Simulation summary

Crystal & Space group & System & Method & Result & experimental value \\
\hline
nickel(II) nitrate (Ni(NO3)2) & P21/c, no. 14 & - & r²SCAN+U+rVV10 & largest atomic moment 1.71 μB; magnetisation 0.00 T; lead of parallel spins over the best other order -1 meV per magnetic atom & - \\
NiIrGe2 & P21/m, no. 11 & (011)-oriented surface, sites: 1 & RPA, on RPBE's structures & adsorption energy of H in the RPA -0.21 eV & - \\
Sr4Ca6(O2)(PO4)6 & P-3, no. 147 & - & r2SCAN & bulk modulus 88 GPa & - \\
silver metavanadate (AgVO3) & R3m, no. 160 & - & r²SCAN+U & density 6.12 g/cm³; energy above competing phases 104 meV/atom & AgVO3 (orthorhombic): density 5200 kg/m³ \\
Cd3ZnTe4 & Pmn21, no. 31 & - & r²SCAN+rVV10 & shear modulus 15 GPa; Young's modulus 41 GPa & - \\
Zr6Pd16Si7 & R3m & (10-14) surface & r2SCAN & surface energy 1.52 J/m² & - \\
HfZr2S6 & P-31m, no. 162 & neutral sulfur vacancy & r²SCAN+rVV10 & change of the net moment by a vacancy 0.00 μB & - \\
GaAlCl6 & P-31m, no. 162 & - & r²SCAN+rVV10 & formation energy -1.61 eV per atom & - \\
Co2BeAl & Fm-3m, no. 225 & (311)-oriented surface, spin-restricted & PBEsol & surface energy 3.05 J/m² & - \\
Mg2Tc(BF4)6 & R-3, no. 148 & - & r²SCAN+rVV10 & formation energy -3.09 eV per atom & - \\
In4SbAs3 & Pmn21 & (120) surface & r2SCAN & surface energy 0.46 J/m² & - \\
PdPt3Sn4S4 & Pca21 & (010) surface, slab: large & the study of adsorption in HSE06 (starting from r²SCAN+rVV10's structures) & adsorption energy of CO by HSE06 -0.63 eV & - \\